r²SCAN run on MnCoRhGa in F-43m finished: rms atomic displacement of manganese per Cartesian direction at 298 K = 0.068 Å, rms atomic displacement of cobalt per Cartesian direction at 298 K = 0.071 Å, rms atomic displacement of rhodium per Cartesian direction at 298 K = 0.066 Å, rms atomic displacement of gallium per Cartesian direction at 298 K = 0.071 Å
r²SCAN run on BaSi6N8 in Imm2 finished: rms atomic displacement of barium per Cartesian direction at 298 K = 0.086 Å, rms atomic displacement of silicon per Cartesian direction at 298 K = 0.053 Å, rms atomic displacement of nitrogen per Cartesian direction at 298 K = 0.067 Å
r²SCAN run on calcium palladium germanide (Ca2Pd3Ge) in R-3m, no. 166 finished: rms atomic displacement of calcium per Cartesian direction at 298 K = 0.104 Å, rms atomic displacement of palladium per Cartesian direction at 298 K = 0.090 Å, rms atomic displacement of germanium per Cartesian direction at 298 K = 0.088 Å
r²SCAN+rVV10 run on CsLiCl2 in P4/nmm finished: rms atomic displacement of cesium per Cartesian direction at 298 K = 0.158 Å, rms atomic displacement of lithium per Cartesian direction at 298 K = 0.172 Å, rms atomic displacement of chlorine per Cartesian direction at 298 K = 0.158 Å
r²SCAN run on NaBC4O8 in Cmcm, no. 63 finished: rms atomic displacement of sodium per Cartesian direction at 298 K = 0.174 Å, rms atomic displacement of boron per Cartesian direction at 298 K = 0.120 Å, rms atomic displacement of carbon per Cartesian direction at 298 K = 0.121 Å, rms atomic displacement of oxygen per Cartesian direction at 298 K = 0.139 Å
r²SCAN run on Na3Ba2B6O12F in P63/m finished: rms atomic displacement of sodium per Cartesian direction at 298 K = 0.124 Å, rms atomic displacement of barium per Cartesian direction at 298 K = 0.103 Å, rms atomic displacement of boron per Cartesian direction at 298 K = 0.100 Å, rms atomic displacement of oxygen per Cartesian direction at 298 K = 0.119 Å, rms atomic displacement of fluorine per Cartesian direction at 298 K = 0.119 Å
r²SCAN run on titanium iron nickel antimonide (Ti2FeNiSb2) in R3m, no. 160 finished: rms atomic displacement of titanium per Cartesian direction at 298 K = 0.067 Å, rms atomic displacement of iron per Cartesian direction at 298 K = 0.060 Å, rms atomic displacement of nickel per Cartesian direction at 298 K = 0.067 Å, rms atomic displacement of antimony per Cartesian direction at 298 K = 0.062 Å
r²SCAN+U run on SrNi3(CO3)4 in R32, no. 155 finished: rms atomic displacement of strontium per Cartesian direction at 298 K = 0.094 Å, rms atomic displacement of nickel per Cartesian direction at 298 K = 0.076 Å, rms atomic displacement of carbon per Cartesian direction at 298 K = 0.079 Å, rms atomic displacement of oxygen per Cartesian direction at 298 K = 0.101 Å
r²SCAN run on antiperovskite Mn3ZnN in Pm-3m, no. 221 finished: rms atomic displacement of manganese per Cartesian direction at 298 K = 0.074 Å, rms atomic displacement of zinc per Cartesian direction at 298 K = 0.081 Å, rms atomic displacement of nitrogen per Cartesian direction at 298 K = 0.067 Å
r²SCAN+U run on NiMnO2F2 in P2/c, no. 13 finished: rms atomic displacement of nickel per Cartesian direction at 298 K = 0.065 Å, rms atomic displacement of manganese per Cartesian direction at 298 K = 0.057 Å, rms atomic displacement of oxygen per Cartesian direction at 298 K = 0.072 Å, rms atomic displacement of fluorine per Cartesian direction at 298 K = 0.082 Å
r²SCAN+U run on barium hafnium vanadium oxide (Ba3Hf2VO9) in C2/m, no. 12 finished: rms atomic displacement of barium per Cartesian direction at 298 K = 0.074 Å, rms atomic displacement of hafnium per Cartesian direction at 298 K = 0.053 Å, rms atomic displacement of vanadium per Cartesian direction at 298 K = 0.059 Å, rms atomic displacement of oxygen per Cartesian direction at 298 K = 0.081 Å
r²SCAN run on zinc beryllium sulfide (ZnBeS2) in Pmn2_1, no. 31 finished: rms atomic displacement of zinc per Cartesian direction at 298 K = 0.094 Å, rms atomic displacement of beryllium per Cartesian direction at 298 K = 0.091 Å, rms atomic displacement of sulfur per Cartesian direction at 298 K = 0.079 Å
r²SCAN+U+rVV10 run on molybdenum chloride (MoCl3) in P-31c, no. 163 finished: rms atomic displacement of molybdenum per Cartesian direction at 298 K = 0.112 Å, rms atomic displacement of chlorine per Cartesian direction at 298 K = 0.132 Å
r²SCAN run on chalcopyrite AgAlSe2 finished: rms atomic displacement of silver per Cartesian direction at 298 K = 0.179 Å, rms atomic displacement of aluminum per Cartesian direction at 298 K = 0.110 Å, rms atomic displacement of selenium per Cartesian direction at 298 K = 0.121 Å
r²SCAN run on Sc6Pd7Al16 in Fm-3m finished: rms atomic displacement of scandium per Cartesian direction at 298 K = 0.085 Å, rms atomic displacement of palladium per Cartesian direction at 298 K = 0.080 Å, rms atomic displacement of aluminum per Cartesian direction at 298 K = 0.079 Å
r²SCAN+rVV10 run on Cs2UO2Br4 in P2_1/c, no. 14 finished: rms atomic displacement of cesium per Cartesian direction at 298 K = 0.177 Å, rms atomic displacement of uranium per Cartesian direction at 298 K = 0.143 Å, rms atomic displacement of oxygen per Cartesian direction at 298 K = 0.179 Å, rms atomic displacement of bromine per Cartesian direction at 298 K = 0.186 Å
r²SCAN+rVV10 run on Ba4TeSe3 in Pmmm finished: rms atomic displacement of barium per Cartesian direction at 298 K = 0.109 Å, rms atomic displacement of tellurium per Cartesian direction at 298 K = 0.106 Å, rms atomic displacement of selenium per Cartesian direction at 298 K = 0.112 Å
r²SCAN run on Lu2O2(O2) in C2/m finished: rms atomic displacement of lutetium per Cartesian direction at 298 K = 0.059 Å, rms atomic displacement of oxygen per Cartesian direction at 298 K = 0.072 Å
r²SCAN run on Ruddlesden-Popper Ca3Ti2O7 finished: rms atomic displacement of calcium per Cartesian direction at 298 K = 0.087 Å, rms atomic displacement of titanium per Cartesian direction at 298 K = 0.067 Å, rms atomic displacement of oxygen per Cartesian direction at 298 K = 0.084 Å
r²SCAN run on Sr2ZnSi2O7 in P-421m finished: rms atomic displacement of strontium per Cartesian direction at 298 K = 0.088 Å, rms atomic displacement of zinc per Cartesian direction at 298 K = 0.081 Å, rms atomic displacement of silicon per Cartesian direction at 298 K = 0.071 Å, rms atomic displacement of oxygen per Cartesian direction at 298 K = 0.094 Å
r²SCAN run on AgReO4 in I41/a finished: rms atomic displacement of silver per Cartesian direction at 298 K = 0.136 Å, rms atomic displacement of rhenium per Cartesian direction at 298 K = 0.113 Å, rms atomic displacement of oxygen per Cartesian direction at 298 K = 0.139 Å
r²SCAN run on RbK2Zn2F7 in I4/mmm finished: rms atomic displacement of rubidium per Cartesian direction at 298 K = 0.102 Å, rms atomic displacement of potassium per Cartesian direction at 298 K = 0.123 Å, rms atomic displacement of zinc per Cartesian direction at 298 K = 0.083 Å, rms atomic displacement of fluorine per Cartesian direction at 298 K = 0.119 Å
r²SCAN run on Rb2PO3F in Pnma, no. 62 finished: rms atomic displacement of rubidium per Cartesian direction at 298 K = 0.146 Å, rms atomic displacement of phosphorus per Cartesian direction at 298 K = 0.116 Å, rms atomic displacement of oxygen per Cartesian direction at 298 K = 0.175 Å, rms atomic displacement of fluorine per Cartesian direction at 298 K = 0.207 Å
r²SCAN+rVV10 run on rubidium sodium protactinium telluride (Rb2NaPaTe4) in P2/m, no. 10 finished: rms atomic displacement of rubidium per Cartesian direction at 298 K = 0.157 Å, rms atomic displacement of sodium per Cartesian direction at 298 K = 0.168 Å, rms atomic displacement of protactinium per Cartesian direction at 298 K = 0.103 Å, rms atomic displacement of tellurium per Cartesian direction at 298 K = 0.126 Å